First-principles data

Q: What does r2SCAN meta-GGA give for a Ca$_{3}$Au/CdSe(10$\bar{1}$0) Schottky junction?
A: The areal energy density of the interface is -2.61 J m⁻².

Task: estimate the r2SCAN meta-GGA result for a Ni$_{2}$Si/Si(111) Schottky junction, with W segregated at the interface.
Answer: areal energy density of the interface 0.68 J m⁻²

Q: What does r²SCAN+rVV10 with HSE06 band edges give for P6/mmm YB2(10-11) on Pnma LaLuO3(100) (remark: this method failed a lab check: a barrier's change between two metals on one substrate)?
A: The φ$_{Bn}$ is 2.19 eV and the φ$_{Bp}$ is 4.36 eV.

Q: What does r²SCAN+rVV10 give for a Ta$_{2}$Ni(110)/Ta(110) junction?
A: The work per unit area to separate the interface into two free surfaces is 5.14 J m⁻², the shortest nearest-neighbour distance across the interface is 2.64 Å and the V$_{CPD}$ is -1.00 eV.

Task: estimate the r2SCAN meta-GGA result for the GaN/Hf$_{0.8}$P$_{0.2}$O$_{2.1}$ interface (remark: a learned potential made the glass).
Answer: insulator density 6.860 g/cc and electronic dielectric constant of the gate insulator 3.369

Q: What does r2SCAN meta-GGA give for a VPt$_{3}$/ZnO(0001) Schottky junction?
A: The areal energy density of the interface is 1.21 J m⁻².

Task: estimate the r²SCAN+rVV10 result for a Cu$_{2}$O(110)/SrN$_{2}$O$_{6}$(110) junction.
Answer: work per unit area to separate the interface into two free surfaces 0.51 J m⁻², shortest nearest-neighbour distance across the interface 1.89 Å and dipole-induced potential shift at the interface 0.02 eV

Q: What does r²SCAN+rVV10 with HSE06 band edges give for the AgInO$_{2}$(11$\bar{2}$0)/WS$_{2}$(0001) interface?
A: The valence band step from WS$_{2}$ to AgInO$_{2}$ is -0.23 eV and the conduction band step from WS$_{2}$ to AgInO$_{2}$ is -0.11 eV.

Q: What does r²SCAN+rVV10 with HSE06 band edges give for a film of Rh(111) on AlF$_{3}$(10$\bar{1}$0) (rhombohedral trifluoride type)?
A: The φ$_{Bn}$ is 2.96 eV.

Q: What does r²SCAN+rVV10 give for a BaNb$_{2}$O$_{6}$(010)/Sc$_{2}$S$_{3}$(001) junction?
A: The work per unit area to separate the interface into two free surfaces is 0.96 J m⁻², the shortest nearest-neighbour distance across the interface is 2.02 Å and the dipole-induced potential shift at the interface is -1.02 eV.

Task: estimate the r²SCAN+rVV10 result for P42/mnm MoO2(100) on I4/mmm BaO2(110) (remark: this method failed a lab check: work of separation).
Answer: work per unit area to separate the interface into two free surfaces 0.59 J m⁻²

Task: estimate the r2SCAN meta-GGA result for Sc$_{3}$Ni on a HfO$_{2}$ substrate (remark: a learned potential made the glass; this method failed a lab check: effective work function on HfO₂).
Answer: metal gate effective work function 3.376 eV

Task: estimate the HSE06 hybrid DFT result for SnTe (Fm-3m).
Answer: calculated bandgap including spin-orbit coupling 0.25 eV
Experiment gives SnTe (Fm-3m) a band gap of 0.3 eV (NaCl type).

Q: What does r2SCAN meta-GGA give for Ni$_{3}$La on a ZrO$_{2}$ substrate (remark: a learned potential made the glass; this method failed a lab check: effective work function on HfO₂)?
A: The metal gate effective work function is 3.592 eV.

Task: estimate the r²SCAN+rVV10 result for a Pt$_{2}$Si(100)/TaMoN(001) junction.
Answer: work per unit area to separate the interface into two free surfaces 2.03 J m⁻², shortest nearest-neighbour distance across the interface 2.57 Å and V$_{CPD}$ 2.66 eV

Task: estimate the r²SCAN+rVV10 result for P63/mmc Al5C3N(0001) on P-4m2 InGaP2(112) [zincblende (110)].
Answer: work per unit area to separate the interface into two free surfaces 0.51 J m⁻², shortest nearest-neighbour distance across the interface 2.45 Å and dipole-induced potential shift at the interface -0.55 eV

Task: estimate the r²SCAN with HSE06 band edges result for Au$_{3}$Ta on an Al$_{2}$O$_{3}$ substrate (remark: a learned potential made the glass; doubtful).
Answer: φ$_{Bp}$ 3.847 eV

Q: What does r²SCAN+rVV10 give for a film of Sb(0001) on LaScO$_{3}$(100) (orthorhombic perovskite type)?
A: The interfacial separation is 2.59 Å.

Task: estimate the r2SCAN meta-GGA result for a TaRu/AlGaAs$_{2}$(001) Schottky junction.
Answer: areal energy density of the interface 0.86 J m⁻²

Task: estimate the r2SCAN meta-GGA result for the GaN/La$_{0.9}$Sn$_{0.1}$O$_{1.55}$ interface (remark: a learned potential made the glass).
Answer: insulator density 6.163 g/cc and electronic dielectric constant of the gate insulator 4.185

Q: What does r²SCAN+rVV10 with HSE06 band edges give for ML WSi$_{2}$N$_{4}$ contacted by RhTe$_{2}$ (remark: this method failed a lab check: a barrier's change between two contacts, against spectra)?
A: The φ$_{Bn}$ is 2.036 eV and the φ$_{Bp}$ is 0.658 eV.

Task: estimate the r2SCAN meta-GGA result for CaMo on amorphous ZrO2 (remark: a learned potential made the glass; this method failed a lab check: effective work function on HfO₂).
Answer: metal gate effective work function 3.541 eV

Q: What does r²SCAN+rVV10 give for P4/nmm HfSiS(001) on C2/m Al2O3(100)?
A: The shortest nearest-neighbour distance across the interface is 3.09 Å and the dipole-induced potential shift at the interface is -0.05 eV.

Task: estimate the dielectric-dependent PBE0 result for amorphous Hf0.7Si0.3O2 on monolayer MoSe2 (remark: a learned potential made the glass; this method failed its lab check).
Answer: calculated insulator bandgap E$_{g}$ 6.900 eV

Q: What does r²SCAN+rVV10 with HSE06 band edges give for Pnma LaYO3(110) on Pnna BiTaO4(010)?
A: The valence band step from BiTaO$_{4}$ to LaYO$_{3}$ is -0.08 eV and the conduction band step from BiTaO$_{4}$ to LaYO$_{3}$ is 2.06 eV.

Task: estimate the r²SCAN+rVV10 result for a film of Li(110) on TaB(111) (CrB type).
Answer: reversible work per unit area to separate the interface into two free surfaces 2.26 J m⁻², work of adhesion (lesser of the work of separation and twice the metal surface energy) 1.10 J m⁻², wetting angle 0 deg and interfacial separation 1.82 Å

Q: What does r²SCAN with HSE06 band edges give for a W$_{2}$B/3C-SiC(110) Schottky junction (remark: this method failed its lab check)?
A: The φ$_{Bn}$ is 0.58 eV and the φ$_{Bp}$ is 1.64 eV.

Q: What does r²SCAN+rVV10 with HSE06 band edges give for the Si(111)/BaPdS$_{2}$(010) interface?
A: The valence band step from BaPdS$_{2}$ to Si is 0.59 eV and the conduction band step from BaPdS$_{2}$ to Si is 0.51 eV.

Q: What does r²SCAN with HSE06 band edges give for a HfGe/BP(110) Schottky junction (remark: this method failed its lab check)?
A: The φ$_{Bn}$ is 1.30 eV and the φ$_{Bp}$ is 0.64 eV.

Task: estimate the r²SCAN+rVV10 result for Fm-3m Rh(110) on R-3m Ba3V2O8(01-12).
Answer: shortest nearest-neighbour distance across the interface 2.04 Å and dipole-induced potential shift at the interface 1.23 eV

Task: estimate the r²SCAN+rVV10 result for a PtCoO$_{2}$(01$\bar{1}$2)/cubic GaN(110) junction (remark: this method failed a lab check: work of separation).
Answer: work per unit area to separate the interface into two free surfaces 1.75 J m⁻²

Task: estimate the r²SCAN+rVV10 result for Pm-3m LuMg(100) on P42/nmc ZrO2(001) (remark: this method failed a lab check: work of separation).
Answer: work per unit area to separate the interface into two free surfaces 3.23 J m⁻²